DFT results

Calculations on V_O at the 180° (010) domain wall in orthorhombic Pca2_1 HfO2 (with the tetragonal pattern reversed and the polar layers in register, which is locally Pbca, charge 0, defect at (0.25, 0.75, 0.25) of the non-polar parent's cell, 3-fold O site, one defect per 53 Å² of wall, wall moving with oxygen staying in its cation tetrahedron) with LDA on r2SCAN+rVV10 geometries (remark: not checked against measurements) yield an easier-direction activation barrier for a domain-wall step across the defect of 1.773 eV, a harder-direction activation barrier for a domain-wall step across the defect of 1.835 eV, an overall energy barrier for the domain wall to pass the defect, easier direction of 1.991 eV, an overall activation energy for the domain wall to cross the defect, harder direction of 1.991 eV and a barrier to domain-wall motion in the defect-free reference, same wall area of 1.975 eV.
With r2SCAN on r2SCAN+rVV10 geometries, we obtain for Sc-doped 180° (010) domain wall (Sc on the Hf site) in the polar orthorhombic Pca2_1 phase of HfO2 (defect at (0, 0, 0) of the nonpolar prototype cell, charge state -1, one per 53 Å² of a wall that preserves the tetragonal pattern and polar-layer registry and moves with each O staying in its cation tetrahedron) (remark: not checked against measurements; uncorrected for its images' field, which can attract the wall) an easier-direction activation barrier for a domain-wall step across the defect of 0.208 eV, a harder-direction activation barrier for a domain-wall step across the defect of 0.305 eV, an overall energy barrier for the domain wall to pass the defect, easier direction of 0.433 eV and an overall activation energy for the domain wall to cross the defect, harder direction of 0.433 eV.